Computed values

Cr(CO)6/NiSi(010), clean surface, Pnma setting (b shortest) (molecular adsorption, coverage 0.89 nm⁻²) was studied in vdW-DF2 (remark: the thin slab distorts; the surface is metastable, as it has a lower form; at best metastable, as a reacted form is lower in r2SCAN+rVV10), where its d_min(O_ads-Si_surf) equals 1.76 Å. OH adsorbed on CoSi2(110) exposing both Co and Si atoms was studied in rev-vdW-DF2, where its d_min(O–Si), adsorbate O to surface Si equals 1.88 Å and its adsorbate O–H bond length equals 0.98 Å. Within r²SCAN+rVV10, atomic O adsorbed on α-quartz SiO2(0001) with 9.7 F per nm² (coverage of 0.70 nm⁻²) (remark: a bond of the surface opens) is found to have a d_min(O_ads-Si_surf) of 1.65 Å and a shortest adsorbate O–surface O bond length of 1.49 Å.